Calculated properties

ScGeGaTe4 (F222), on the lattice of ScGeSbTe4 / BLYP / calculated VBM–CBM gap 0.00 eV
ZnSe (zinc selenide) / GW (G0W0@PBE) / calculated VBM–CBM gap 2.35 eV [experiment: band gap 2.82 eV (zincblende, direct)]
InScN2 (P4/mmm, #123), +2.4% uniaxial strain along [110] / PBE / calculated VBM–CBM gap 0.30 eV
TaSi2 (tantalum disilicide) (I4/mmm, #139), on the lattice of ZrSi2 / PBE / calculated VBM–CBM gap 0.00 eV [experiment: unstrained TaSi2 (P6222): band gap 0 eV (a metal, no gap)]
Ca3PCl3 perovskite, +1.2% shear strain between [110] and [001] / revTPSS / calculated VBM–CBM gap 1.91 eV
NbTaLi2O6 (R-3, #148), at 8 GPa / LDA (VWN) / calculated VBM–CBM gap 2.89 eV
GeBr4 (P-43m), +1.5% biaxial strain in the (001) plane / HSE06@PBE / calculated VBM–CBM gap 3.55 eV
CuGa2O4 (copper(II) gallate) (Fd-3m, #227), on the lattice of MnGa2O4 / PBE / calculated VBM–CBM gap 0.00 eV [experiment: CuGa2O4 (amorphous): optical gap 3.59 eV (film, as-deposited by RF sputtering, not crystallized, Tauc plot)]